Computed values

formula	symmetry	system	theory	remark	result
cadmium(II) selenide	#186	wurtzite structure, in tension along [2-1-10], other stresses relaxed	DFT (PBEsol)	-	σ_true at 15% tensile strain 4.63 GPa; σ_true at 17.5% tensile strain 4.94 GPa; σ_true at 20% tensile strain 5.08 GPa; σ_true at 22.5% tensile strain 4.96 GPa
a single Co adatom on bare wurtzite ZnO(10-10)	-	-	transition-state theory on rev-vdW-DF2 with r2SCAN+rVV10's prefactor	the same calculation in r2SCAN+rVV10 missed its lab check on barriers; the search for paths was incomplete; a saddle lies slightly off the traced path; functionals disagree on its spin	site-to-site jump frequency per path along the second-easiest direction at 25 °C 5e-16 s⁻¹; site-to-site jump frequency per path along the second-easiest direction at 100 °C 2.1e-10 s⁻¹; site-to-site jump frequency per path along the second-easiest direction at 250 °C 0.00053 s⁻¹; site-to-site jump frequency per path along the second-easiest direction at 400 °C 1.9 s⁻¹
substitutional Zn on an Hf site near the amorphous HfO2/amorphous InGaZnO4 interface	-	0.5 Å into the amorphous HfO2 from interface 2, at a site bonded to 8 O, Fermi level at the VBM of amorphous InGaZnO4, against hcp Zn and hcp Hf	HSE06 hybrid DFT	one site in one model; not converged with the cell's size; a hybrid's energy for a metal is a doubtful reference; not checked against measurements	defect formation energy E_f for q = 0 9.41 eV
CoCp2 adsorbed on bare monoclinic HfO2(001)	-	coverage 0.95 per nm², intact	RPBE-D3//r2SCAN+rVV10	not checked against measurements; partly dissociated, with a bond stretched by over 18%; the surface is metastable, as it has a lower form; a bond of the surface opens	adsorption energy (negative if bound) -0.36 eV